r2SCAN+rVV10 predicts that HfSi2N4 [Imma] (using the GeSi2N4 cell parameters) has a hole effective mass (harmonic mean over directions) of 0.619 mₑ.
DFT (PBEsol) gives the magnesium cadmium zinc selenide MgCd2ZnSe4 [Cm] a hole effective mass (harmonic mean over directions) of 0.278 mₑ.
vdW-DF2 predicts that CdHgBe3Se5 [Imm2] (+2.4% uniaxial strain along [100]) has a hole effective mass (harmonic mean over directions) of 0.320 mₑ.
DFT (PBE) gives the cadmium tin magnesium oxide Cd2SnMgO4 [P4mm] (remark: doubtful: the gap is so narrow that the bands may be inverted) a hole effective mass (harmonic mean over directions) of 1.728 mₑ.
DFT (PBEsol) predicts that a two-dimensional crystal of tin sulfide SnS has a hole effective mass (harmonic mean over directions) of 0.158 mₑ.
DFT (r2SCAN) gives monoclinic VAg3O4 a hole effective mass (harmonic mean over directions) of 1.245 mₑ.
PBE+D3(BJ) gives Sb4S3Se3 [Pmc2_1] (+3.6% axial strain along [001] at fixed cross-section) a hole effective mass (harmonic mean over directions) of 0.620 mₑ, an energy difference ΔE with respect to the unstrained lattice of 3.592 meV per atom and a σ_uniaxial (tensile > 0) of 1.234 GPa.
DFT-LDA predicts that BaCaZr2O6 [P4/mmm] (remark: doubtful) has a hole effective mass (harmonic mean over directions) of 1.244 mₑ.
PBE+D3(BJ) gives GaAlSb2 [R3m] (remark: doubtful: the result may have an error that comes from the set-up or the analysis) a hole effective mass (harmonic mean over directions) of 0.277 mₑ.
DFT (r2SCAN) gives InKClBr [P4mm] a hole effective mass (harmonic mean over directions) of 1.143 mₑ.
GLLB-SC predicts that Ge2Si3 [Cm] (pressurized to 3 GPa) has a hole effective mass (harmonic mean over directions) of 0.185 mₑ.
DFT (PBEsol) gives HfSi4C5 [I-4m2] (remark: doubtful) a hole effective mass (harmonic mean over directions) of 0.662 mₑ.